Computed values

When an isolated [110] nanowire with a diameter of 0.79 nm, made of Al3Hf in #139 (D022, Al12Hf4 per repeat unit, i.e. 16 atoms) is calculated with PBEsol on rescaled r2SCAN geometries (remark: this method missed its lab check on elements' work functions; run without spin, though it may be magnetic), the work function is 3.91 eV.
When a freestanding 1.32 nm thick membrane with (101) surface orientation, made of Pt2Si in #139 (slab of 12 atomic layers cleaved to leave Pt 0.82 Å above the underlying Si plane on each face) is calculated with RPBE on rescaled r2SCAN geometries (remark: this method missed its lab check on elements' work functions), the work function is 4.78 eV.